Simulation summary

SrAg$_{3}$Sb$_{2}$ (P$\bar{3}$m1) | r2SCAN | volumetric mass density: 7.33 g/cm³ | E$_{hull}$ (compound itself excluded from the hull): 77 meV per atom | atomisation energy per atom: 2.94 eV/atom | density of states at the Fermi level: 0.56 per eV per atom